First-principles data

Task: estimate the the study of a defect (r2SCAN, against HSE06's band edges) result for Cu$_\text{i}$ in zinc-blende cadmium(II) selenide.
Answer: E$_{f}$(defect) at E$_{F}$ = (E$_{V}$ + E$_{C}$)/2 for the most favorable chemical potentials 0.57 eV and ΔE$_{f}$ of the interstitial (E$_{F}$ at mid-gap, μ of the pure element) 0.57 eV

Q: What does the study of a defect (r2SCAN+rVV10, against HSE06's band edges) give for F$_\text{i}$ in BiIn$_{3}$S$_{4}$ in Cc?
A: The E$_{f}$(defect) at E$_{F}$ = (E$_{V}$ + E$_{C}$)/2 for the most favorable chemical potentials is -0.09 eV and the ΔE$_{f}$ of the interstitial (E$_{F}$ at mid-gap, μ of the pure element) is -3.75 eV.

Task: estimate the the study of a defect (r2SCAN, against HSE06's band edges) result for Mn$_\text{Al}$ in S12A7 in I$\bar{4}$.
Answer: E$_{f}$(defect) at E$_{F}$ = (E$_{V}$ + E$_{C}$)/2 for the most favorable chemical potentials 0.15 eV

Task: estimate the the study of a defect (r2SCAN+rVV10, against HSE06's band edges) result for Si$_\text{S}$ in ordered AgGaTe$_{1.5}$S$_{0.5}$ in C2.
Answer: E$_{f}$(defect) at E$_{F}$ = (E$_{V}$ + E$_{C}$)/2 for the most favorable chemical potentials 2.27 eV and defect formation energy at mid-gap on the lowest-energy site under the most favorable growth conditions 2.27 eV

Task: estimate the the study of a defect (r2SCAN, against HSE06's band edges) result for Cr$_\text{Si}$ in zinc orthosilicate in R$\bar{3}$.
Answer: E$_{f}$(defect) at E$_{F}$ = (E$_{V}$ + E$_{C}$)/2 for the most favorable chemical potentials 0.97 eV

Task: estimate the the study of a defect (r2SCAN, against HSE06's band edges, with one trapped carrier's self-interaction removed) result for Ge$_\text{Ga}$ in ordered Ga$_{0.125}$Al$_{0.875}$N in Cm.
Answer: E$_{f}$(defect) at E$_{F}$ = (E$_{V}$ + E$_{C}$)/2 for the most favorable chemical potentials 0.65 eV

Q: What does the study of a defect (r2SCAN, against HSE06's band edges) give for H$_\text{i}$ in PtSi$_{64}$ in R$\bar{3}$m?
A: The E$_{f}$(defect) at E$_{F}$ = (E$_{V}$ + E$_{C}$)/2 for the most favorable chemical potentials is 1.37 eV.

Task: estimate the the study of a defect (r2SCAN, against HSE06's band edges) result for Be$_\text{i}$ in Ag$_{6}$O$_{8}$SSi in I4$_{1}$/amd.
Answer: E$_{f}$(defect) at E$_{F}$ = (E$_{V}$ + E$_{C}$)/2 for the most favorable chemical potentials 3.81 eV and ΔE$_{f}$ of the interstitial (E$_{F}$ at mid-gap, μ of the pure element) -1.71 eV

Q: What does the study of a defect (r2SCAN, against HSE06's band edges) give for Ca$_\text{i}$ in Ga$_{4}$O$_{8}$Si in C2/m?
A: The E$_{f}$(defect) at E$_{F}$ = (E$_{V}$ + E$_{C}$)/2 for the most favorable chemical potentials is -0.33 eV and the ΔE$_{f}$ of the interstitial (E$_{F}$ at mid-gap, μ of the pure element) is -4.41 eV.

Q: What does the study of a defect (r2SCAN, against HSE06's band edges) give for Cu$_\text{In}$ in ordered In$_{0.5}$Al$_{0.5}$N in Pna2$_{1}$?
A: The E$_{f}$(defect) at E$_{F}$ = (E$_{V}$ + E$_{C}$)/2 for the most favorable chemical potentials is 3.65 eV and the defect formation energy at mid-gap on the lowest-energy site under the most favorable growth conditions is 3.65 eV.

Task: estimate the the study of a defect (r2SCAN, against HSE06's band edges) result for Ti$_\text{Bi}$ in Bi$_{2}$Mg$_{4}$O$_{9}$ in P$\bar{3}$c1.
Answer: E$_{f}$(defect) at E$_{F}$ = (E$_{V}$ + E$_{C}$)/2 for the most favorable chemical potentials 1.51 eV

Task: estimate the the study of a defect (r2SCAN, against HSE06's band edges, with one trapped carrier's self-interaction removed) result for Vac$_\text{In}$ in ordered In$_{0.5}$Ga$_{1.5}$O$_{3}$ in P$\bar{1}$.
Answer: E$_{f}$(defect) at E$_{F}$ = (E$_{V}$ + E$_{C}$)/2 for the most favorable chemical potentials 5.98 eV

Task: estimate the the study of a defect (r2SCAN+rVV10, against HSE06's band edges) result for interstitial C in Pb2SbI in R-3m.
Answer: E$_{f}$(defect) at E$_{F}$ = (E$_{V}$ + E$_{C}$)/2 for the most favorable chemical potentials 3.37 eV and ΔE$_{f}$ of the interstitial (E$_{F}$ at mid-gap, μ of the pure element) 3.37 eV

Task: estimate the the study of a defect (r2SCAN, against HSE06's band edges) result for Mg$_\text{i}$ in triclinic CaO$_{5}$Si$_{2}$.
Answer: E$_{f}$(defect) at E$_{F}$ = (E$_{V}$ + E$_{C}$)/2 for the most favorable chemical potentials 3.49 eV and ΔE$_{f}$ of the interstitial (E$_{F}$ at mid-gap, μ of the pure element) 1.53 eV

Task: estimate the the study of a defect (r2SCAN, against HSE06's band edges) result for Ni$_\text{i}$ in BeP$_{4}$Si$_{2}$Zn in I$\bar{4}$.
Answer: E$_{f}$(defect) at E$_{F}$ = (E$_{V}$ + E$_{C}$)/2 for the most favorable chemical potentials 1.61 eV and ΔE$_{f}$ of the interstitial (E$_{F}$ at mid-gap, μ of the pure element) 1.04 eV

Q: What does the study of a defect (r2SCAN, against HSE06's band edges, with one trapped carrier's self-interaction removed) give for Se on F's site in Ca2LaAgF8 in I4/mmm?
A: The E$_{f}$(defect) at E$_{F}$ = (E$_{V}$ + E$_{C}$)/2 for the most favorable chemical potentials is 4.84 eV.